DFT results

We ran r²SCAN-D4//ωB97X-D3(BJ) on the gas-phase dissociative ionization e⁻ + SeH(OtBu) → SeH + OtBu⁺ (rearranged) + 2 e⁻ (remark: not checked against measurements) and found that its thermochemical threshold Eth(0 K) is 7.98 eV. We ran B2GP-PLYP-D3(BJ)//ωB97X-D3(BJ) on the gas-phase dissociative electron attachment e⁻ + SiHCl2I → SiHClI + Cl⁻ (remark: not checked against measurements) and found that its thermochemical threshold Eth(0 K) is 1.01 eV. When electron-impact ion-pair formation from gas-phase (CF₃)₂CHOH giving (CF₃)₂COH⁺ and H⁻ (parent molecule: hexafluoroisopropanol) is calculated with r²SCAN-D4//ωB97X-D3(BJ) (remark: not checked against measurements), the thermochemical threshold Eth(0 K) is 11.94 eV. We ran CCSD(T)//ωB97X-D3(BJ) on the gas-phase ion-pair formation e⁻ + Me2NNH2 → CH3N(CH2)NH2⁺ + H⁻ + e⁻ (parent molecule: 1,1-dimethylhydrazine) (remark: not checked against measurements) and found that its thermochemical threshold Eth(0 K) is 8.79 eV. We ran B2GP-PLYP-D3(BJ)//ωB97X-D3(BJ) on the formation of the BCl₂⁺/NCO⁻ ion pair in electron collisions with free BCl₂(NCO) molecules (remark: not checked against measurements) and found that its thermochemical threshold Eth(0 K) is 9.46 eV. We ran B2GP-PLYP-D3(BJ)//ωB97X-D3(BJ) on the gas-phase dissociative ionization e⁻ + Mo(EtCp)H2 → MoH2 + EtCp⁺ + 2 e⁻ (remark: not checked against measurements; a ground state's spin is unsure) and found that its thermochemical threshold Eth(0 K) is 11.47 eV. We ran CCSD(T)//ωB97X-D3(BJ) on the gas-phase DEA reaction TaOI + e⁻ → TaI + O⁻ (remark: not checked against measurements; a ground state's spin is unsure) and found that its thermochemical threshold Eth(0 K) is 7.02 eV. We ran PBE0-D3(BJ)//ωB97X-D3(BJ) on the gas-phase dissociative ionization e⁻ + BMe(NEt2) → BMe⁺ + NEt2 + 2 e⁻ (remark: not checked against measurements) and found that its thermochemical threshold Eth(0 K) is 12.82 eV. We ran ωB97M-V//ωB97X-D3(BJ) on the gas-phase dissociative ionization e⁻ + AlH2(nPr) → AlH(nPr) + H⁺ + 2 e⁻ (remark: not checked against measurements) and found that its thermochemical threshold Eth(0 K) is 17.10 eV. We ran B2GP-PLYP-D3(BJ)//ωB97X-D3(BJ) on the gas-phase dissociative electron attachment e⁻ + AlF3(NCMe) → AlF3⁻ + MeCN (NCMe: acetonitrile) (remark: not checked against measurements) and found that its thermochemical threshold Eth(0 K) is 0.44 eV. We ran B2GP-PLYP-D3(BJ)//ωB97X-D3(BJ) on the gas-phase dissociative ionization e⁻ + PhSH → C6H5S⁺ (SMILES [S]c1ccccc1) + H + 2 e⁻ (parent molecule: benzenethiol) (remark: not checked against measurements; a ground state's spin is unsure) and found that its thermochemical threshold Eth(0 K) is 11.67 eV. When the gas-phase dissociative ionization e⁻ + GaMe2(dmp) → GaMe(dmp)⁺ + CH3 + 2 e⁻ (dmp: 3-dimethylaminopropyl) is calculated with ωB97M-V//ωB97X-D3(BJ) (remark: not checked against measurements), the thermochemical threshold Eth(0 K) is 8.02 eV. We ran ωB97M-V//ωB97X-D3(BJ) on the gas-phase dissociative electron attachment e⁻ + TaHF3 → TaHF2 + F⁻ (remark: not checked against measurements; a ground state's spin is unsure) and found that its thermochemical threshold Eth(0 K) is 2.69 eV. When the gas-phase dissociative electron attachment e⁻ + EtCHO → CH3CH2CO⁻ + H (parent molecule: propanal) is calculated with B2GP-PLYP-D3(BJ)//ωB97X-D3(BJ) (remark: not checked against measurements), the thermochemical threshold Eth(0 K) is 3.40 eV. When the gas-phase ion-pair formation e⁻ + Ru(cod)(CO) → Ru(CO)⁻ + cod⁺ + e⁻ (cod: 1,5-cyclooctadiene) is calculated with B2GP-PLYP-D3(BJ)//ωB97X-D3(BJ) (remark: not checked against measurements; spin-contaminated), the thermochemical threshold Eth(0 K) is 10.63 eV. When the AlH₃⁻/AlH₃(py) DEA channel (gas phase, intact pyridine as the neutral fragment) (py: pyridine) is calculated with r²SCAN-D4//ωB97X-D3(BJ) (remark: not checked against measurements), the thermochemical threshold Eth(0 K) is 0.76 eV.